At the transition-state theory on optB88-vdW//r²SCAN+rVV10 level, the reaction MoCl5 → MoCl4* + Cl* at a full inhibitor layer of acetylacetone (enol) (bound by Hacac → C5H7O2* + ½ H2; 2.7 per nm²), less one molecule per cell, on bare W(110) (1.48 nm² cell, gas at 10 Pa) (remark: not checked against measurements; from a constrained structure, not a true saddle; its electronic state is in doubt; other bonds change too; with estimated vibrations) shows a log10 of the reverse rate constant in s⁻¹ (400 °C) of 10.7.
At the transition-state theory on r²SCAN+rVV10 level, the reaction Hf(NMe2)4 → C8H23HfN4* + H* (by C-H scission; Hf(NMe2)4 = tetrakis(dimethylamido)hafnium) at a full inhibitor layer of butanethiol (bound by BuSH → C4H9S* + ½ H2; 5.4 per nm²), less one molecule per cell, on clean Pt(111) surface (1.67 nm² cell, gas at 10 Pa) (remark: not checked against measurements; a product has no bond to the surface, and might desorb; an unconfirmed saddle; with estimated vibrations) shows a log10 of the reverse rate constant in s⁻¹ (250 °C) of 7.2.
At the transition-state theory on HSE06-D3(BJ)//r²SCAN+rVV10 level, the reaction O-H* + Ru(tmm)(CO)3 → O-Ru(CO)3(tmm·H)* (Ru(tmm)(CO)3 = tricarbonyl(trimethylenemethane)ruthenium) at a full inhibitor layer of trimethoxy(propyl)silane (bound by Si(nPr)(OMe)3 + H* → SiC5H13O2* + CH4O; 2.5 per nm²), less one molecule per cell, on a-HfO2 with a surface OH coverage of 6.7 per nm² (1.19 nm² cell, gas at 10 Pa) (remark: not checked against measurements; one patch of a glass that a learned potential made; other bonds change too; with estimated vibrations) shows a log10 of the reverse rate constant in s⁻¹ (250 °C) of -4.1.
At the transition-state theory on rev-vdW-DF2//r²SCAN+rVV10 level, the reaction RuO4 → RuO3* + O* at a full inhibitor layer of butanal (bound by butanal → C4H7O* + ½ H2; 5.6 per nm²) on bare TiN(100) (1.78 nm² cell, gas at 10 Pa) (remark: not checked against measurements; a higher saddle may lie on the way; each molecule is taken to wait as the bound ion; from a constrained structure, not a true saddle; its electronic state is in doubt; other bonds change too; the inhibitors move aside, over an unknown barrier; the top may be a constrained point on the way into the layer; with estimated vibrations) shows a log10 of the reverse rate constant in s⁻¹ (250 °C) of -44.0.
According to transition-state theory on r²SCAN+rVV10, the reaction [CH3O3S]* + MoCl5 → Cl* + [CH3O3S]MoCl4* at a full inhibitor layer of methanesulfonic acid (bound by MeSO3H → CH3SO3* + ½ H2; 5.9 per nm²), less one molecule per cell, on bare Mo(110) (1.54 nm² cell, gas at 10 Pa) (remark: not checked against measurements; each molecule is taken to wait as the bound ion; from a constrained structure, not a true saddle; the reference layer relaxed to a lower form; the top may be a constrained point on the way into the layer; with estimated vibrations) has a log10 of the reverse rate constant in s⁻¹ (400 °C) of 6.3.
At the transition-state theory on r²SCAN+rVV10 level, the reaction Hf(NMe2)4 → C8H23HfN4* + H* (by C-H scission; Hf(NMe2)4 = tetrakis(dimethylamido)hafnium) at a full inhibitor layer of methanethiol (bound by MeSH → CH3S* + ½ H2; 6.1 per nm²), less one molecule per cell, on clean Cu(111) surface (1.48 nm² cell, gas at 10 Pa) (remark: not checked against measurements; a product has no bond to the surface, and might desorb; the inhibitors move aside, over an unknown barrier; with estimated vibrations) shows a log10 of the reverse rate constant in s⁻¹ (250 °C) of 11.8.
At the transition-state theory on optB88-vdW//r²SCAN+rVV10 level, the reaction Hf(NMe2)4 → C8H23HfN4* + H* (by C-H scission; Hf(NMe2)4 = tetrakis(dimethylamido)hafnium) at a full inhibitor layer of aniline (bound by aniline → C6H6N* + ½ H2; 4.3 per nm²), less one molecule per cell, on bare (110) face of NiAl (0.92 nm² cell, gas at 10 Pa) (remark: not checked against measurements; a product has no bond to the surface, and might desorb; with estimated vibrations) shows a log10 of the reverse rate constant in s⁻¹ (250 °C) of 6.3.
At the transition-state theory on r²SCAN+rVV10 level, the reaction O-H* + Hf(MeCp)2Me(OMe) → O-Hf(MeCp)2(OMe)* + CH4 (Hf(MeCp)2Me(OMe) = methoxo(methyl)bis(methylcyclopentadienyl)hafnium) at a full inhibitor layer of acetic acid (bound by AcOH + OH* → C2H3O2* + H2O; 3.4 per nm²) on amorphous SiO2 with 4.1 OH per nm² (1.45 nm² cell, gas at 10 Pa) (remark: not checked against measurements; a spectator ligand has slipped on or left its metal; one patch of a glass that a learned potential made; the slab has a lower form; with estimated vibrations) shows a log10 of the reverse rate constant in s⁻¹ (250 °C) of -4.3.
At the transition-state theory on rev-vdW-DF2//r²SCAN+rVV10 level, the reaction AlEt3 → AlEt2* + Et* (AlEt3 = triethylaluminium) at a full inhibitor layer of aniline (bound by aniline → C6H6N* + ½ H2; 1.9 per nm²), less one molecule per cell, on clean Ru(0001) surface (1.57 nm² cell, gas at 10 Pa) (remark: not checked against measurements; an unconfirmed saddle; with estimated vibrations) shows a log10 of the reverse rate constant in s⁻¹ (250 °C) of 11.8 and a log10 of the forward rate per site in s⁻¹, ignoring the reverse reaction (250 °C) of 4.3.
At the transition-state theory on rev-vdW-DF2//r²SCAN+rVV10 level, the reaction N-H* + MoCp2H2 → N-MoH2(C5H5)* + CpH (MoCp2H2 = bis(cyclopentadienyl)dihydridomolybdenum) on AlN(0001) with 0.75 ML NH2 + 0.25 ML NH3 on the surface Al atoms (1.00 nm² cell, gas at 10 Pa) (remark: this method missed its lab check on sticking probabilities; other bonds change too; the polar slab has an unscreened field) shows a log10 of the reverse rate constant in s⁻¹ (250 °C) of 7.9.
At the transition-state theory on optB88-vdW//r²SCAN+rVV10 level, the reaction N-H* + MoOF4 → N-MoOF3* + HF on amorphous Si3N4 with 4.3 NH2 and 4.3 NH per nm² (1.16 nm² cell, gas at 10 Pa) (remark: r2SCAN+rVV10 missed its lab check on sticking probabilities; its edge-sharing tetrahedra may be unusually reactive; one patch of a glass that a learned potential made; the slab has a lower form; with estimated vibrations) shows a log10 of the reverse rate constant in s⁻¹ (250 °C) of 10.3 and a log10 of the reaction probability per collision (250 °C) of 0.0.
At the transition-state theory on optB88-vdW//r²SCAN+rVV10 level, the reaction O-H* + BCl3 → O-BCl2* + HCl on amorphous Al2O3 with 7.2 OH per nm² (1.11 nm² cell, gas at 10 Pa) (remark: r2SCAN+rVV10 missed its lab check on sticking probabilities; a lower path may exist; one patch of a glass that a learned potential made; other bonds change too; the saddle may be that of another motion; the slab has a lower form; with estimated vibrations) shows a log10 of the reverse rate constant in s⁻¹ (250 °C) of 6.2 and a log10 of the reaction probability per collision (250 °C) of 0.0.
According to transition-state theory on HSE06-D3(BJ)//r²SCAN+rVV10, the reaction C2H3O2* + H2O → AcOH + OH* at a full inhibitor layer of acetic acid (bound by AcOH + OH* → C2H3O2* + H2O; 4.1 per nm²) on a-TiO2 with a surface OH coverage of 4.1 per nm² (1.46 nm² cell, gas at 10 Pa) (remark: r2SCAN+rVV10 missed its lab check on layers' densities and losses; one patch of a glass that a learned potential made) has a log10 of the reverse rate constant in s⁻¹ (250 °C) of 12.6, a Arrhenius activation energy of desorption of the gaseous product (250 °C) of 1.16 eV, a log10 of the rate constant of desorption of the gaseous product in s⁻¹ (250 °C) of 6.3 and a log10 of the reaction probability per collision (250 °C) of -3.5.
According to transition-state theory on rev-vdW-DF2//r²SCAN+rVV10, the reaction O-H* + MoF6 → O-MoF5* + HF on Cu2O(100) with 5.6 bridging OH per nm² (a model of copper's native oxide) (1.43 nm² cell, gas at 10 Pa) (remark: this method missed its lab check on sticking probabilities; a spin crossing wasn't calculated) has a log10 of the reverse rate constant in s⁻¹ (250 °C) of 1.9 and a log10 of the reaction probability per collision (250 °C) of 0.0.
According to transition-state theory on r²SCAN+rVV10, the reaction HfCl4 → HfCl3* + Cl* at a full inhibitor layer of trimethoxy(propyl)silane (bound by Si(nPr)(OMe)3 → SiC5H13O2* + CH3O*; 1.3 per nm²) on bare C54-TiSi2(001) (1.57 nm² cell, gas at 10 Pa) (remark: not checked against measurements; from a constrained structure, not a true saddle; the inhibitors move aside, over an unknown barrier; the slab has a lower form; with estimated vibrations) has a log10 of the reverse rate constant in s⁻¹ (250 °C) of 9.5 and a log10 of the reaction probability per collision (250 °C) of 0.0.